Simulation summary

compound  system  functional  remark  result
vanadium segregated at the Mo(001)∥TiN(001) coincidence interface  most open Mo site, solute density 1/0.79 nm⁻², coincidence cell 8:9, twist 45°, ε(TiN) = -0.7%, -0.7%  r²SCAN  not checked against measurements; an idealized interface, with no sites tried inside the TiN  segregation energy from a substitutional site in bulk Mo (negative if bound) 0.36 eV
Y at the Σ5 (210)[001] symmetric tilt grain boundary in bcc Mo  substituting for Mo 2.3 Å from the boundary plane, one solute atom per 0.89 nm²  r²SCAN  this method missed its lab check  segregation energy from a substitutional site in bulk Mo (negative if bound) -0.60 eV
W-doped Mo(110)/bilayer graphene coincidence interface  1.12 nm² per solute atom, 16:22 coincidence of surface unit cells, 6.2° in-plane rotation, strain in graphene of -0.1% and -2.6%  r2SCAN+rVV10  not checked against measurements; an idealized interface, with no sites tried inside the graphene  segregation energy from a substitutional site in bulk Mo (negative if bound) (most stable site) -0.01 eV